At the HSE06 (partly with r²SCAN force constants) + T-matrix and Boltzmann transport level, La_C in cubic diamond (carbon) (charge -1, no free-carrier scattering) (remark: the same calculation in r2SCAN missed its lab check on dopants that give free carriers; from a small supercell, whose images affect the defect strongly) shows a defect density required to reduce the lattice thermal conductivity by 10% at room temperature of 1.2e+18 per cm³ and a defect density required to reduce the lattice thermal conductivity by 50% at room temperature of 1.4e+19 per cm³.
At the HSE06 level, C_N in wurtzite aluminum nitride (charge +1, spin 1, about C1 symmetry, nucleus: Al with 3 N at 1.86 to 1.89 Å and 1 C at 1.97 Å, 1.97 Å from the atom with the most spin) (remark: the sign means little, as η is near 1) shows a ²⁷Al CQ of -3.20 MHz and an asymmetry parameter of the electric-field-gradient (EFG) tensor of 0.93.